First-principles data

With r2SCAN, we obtain for a (010)-oriented surface of Ni3AgSn2Sb in Cm, No. 8 (8.2 Å thick layer) a work function of 4.60 eV. Calculations on the (010) surface of Rb2TiF5 in Immm (12.6 Å film) with PBEsol yield a work function of 2.97 eV. Calculations on a (010)-oriented surface of AgCu9 in C2/m, No. 12 (5.4 Å thick layer) with PBEsol yield a work function of 4.70 eV. Calculations on a (010)-oriented surface of PdAgS4 in P2/c, No. 13 (7.7 Å thick layer) with vdW-DF-cx yield a work function of 5.17 eV. Calculations on a (010)-oriented surface of MgSc3In in Cmcm, No. 63 (10.3 Å thick layer) with r2SCAN yield a work function of 3.14 eV. Calculations on a (001)-oriented surface of YNiGe2 in Cmcm, No. 63 (4.1 Å thick layer) with HSE06 yield a work function of 4.44 eV. With OFR2, we obtain for a (10-11)-oriented surface of D024 ZrPd3 (9.7 Å thick layer) a work function of 4.11 eV. With PBEsol+D3, we obtain for a (010) film of AuAg4Sn (about 9 Å thick (on the ordered crystal's own axes), with Ga for the outermost Sn) a work function of 4.26 eV. With PBEsol, we obtain for a (010)-oriented surface of ordered W0.5Mo0.5Ge0.5Si1.5 in Cmcm, No. 63 (11.9 Å thick layer) a work function of 4.49 eV. Calculations on the (100) surface of SrPt2GaAl in I-4m2 (10.5 Å film) with TM yield a work function of 3.68 eV. Calculations on a sheet of TeAsCl in P3m1 (3 layers) with HSE06+D3(BJ) (remark: doubtful) yield a work function of 3.34 eV. Calculations on a (10-11)-oriented surface of 9R copper (10.8 Å thick layer) with rev-vdW-DF2 yield a work function of 4.99 eV. When Cu (fcc, Fm-3m) is measured, the work function is 4.6 eV. Calculations on a (0001)-oriented surface of nickel selenide (NiSe) in P6_3/m, No. 176 (7.5 Å thick layer) with GAM yield a work function of 4.59 eV. Calculations on a (100)-oriented surface of SrAg3Ga in I4mm, No. 107 (9.4 Å thick layer) with r2SCAN yield a work function of 3.59 eV. With vdW-DF-C09, we obtain for a (110)-oriented surface of PtIn5 in I4/mcm, No. 140 (10.5 Å thick layer) a work function of 3.95 eV. With r2SCAN, we obtain for a (11-20)-oriented surface of Nb4AlC2P in P-6m2, No. 187 (4.8 Å thick layer) a work function of 3.90 eV. Calculations on a (101)-oriented surface of V5MnRu4 in P4/mmm, No. 123 (11.5 Å thick layer) with HSE12s yield a work function of 3.76 eV. With rev-vdW-DF2, we obtain for a (010)-oriented surface of ZrPd2Si2 in Cmc2_1, No. 36 (22.4 Å thick layer) a work function of 4.52 eV. With HSE06, we obtain for a (110)-oriented surface of CoPtNi2 in P4mm, No. 99 (5.5 Å thick layer) a work function of 4.64 eV. With HSE06, we obtain for a (001)-oriented surface of Nb2Te in C2/m, No. 12 (9.5 Å thick layer) a work function of 3.82 eV. Calculations on a sheet of TaNi2S3 in P2_1/m, No. 11 (1-layer) with LDA yield a work function of 5.54 eV. Calculations on a (100)-oriented surface of LaRhSn3 in I4mm, No. 107 (9.5 Å thick layer) with r²SCAN+D3(BJ)-ATM+SOC yield a work function of 4.15 eV. With r2SCAN, we obtain for the (10-10) surface of Ti5Ni7 in P-3m1 (12.4 Å film) a work function of 4.15 eV. Calculations on a (111) film of titanium trialuminide (TiAl3) (≈9 Å thick, Al → Rh substitution at the outermost Al sites) with LDA yield a work function of 4.64 eV. Calculations on a (11-20)-oriented surface of titanium monoselenide (TiSe) in P-6m2, No. 187 (11.8 Å thick layer) with r2SCAN yield a work function of 3.76 eV. Calculations on a (100)-oriented surface of YTaAl in P4/nmm, No. 129 (6.1 Å thick layer) with r2SCAN yield a work function of 3.42 eV. With r2SCAN, we obtain for the (001) surface of Ni2SnAs in Pmmn (19.5 Å film) a work function of 4.50 eV. Calculations on a (110)-oriented surface of Ti2FePt in P4/mmm, No. 123 (4.0 Å thick layer) with HSE06 yield a work function of 4.28 eV. With r2SCAN, we obtain for a (110)-oriented surface of Ag3Cu in P4/mmm, No. 123 (4.0 Å thick layer) (remark: doubtful) a work function of 4.45 eV. With SCAN+rVV10, we obtain for a (110)-oriented surface of MoIr in P4/mmm, No. 123 (3.9 Å thick layer) a work function of 4.70 eV. Calculations on the (010) surface of Mn2Fe3Al3 in Immm (7.9 Å film) with PBEsol (remark: doubtful) yield a work function of 4.96 eV. Calculations on the (100) surface of Nb2WTiO8 in Cmmm (10.2 Å film) with r²SCAN+D3(BJ)-ATM yield a work function of 3.97 eV.